Calculated properties

crystal, case, theory, minimum Ta-Ni distance [Å], minimum Ta-Al distance [Å], "grain boundary expansion relative to the clean boundary, measured along the boundary normal [Å]"
substitutional Ta on the Ni site at the Σ5(310)[001] symmetric tilt grain boundary of CsCl-type NiAl, solute concentration per unit boundary area: 1.29 nm⁻², r2SCAN, 2.64, 2.66, 0.12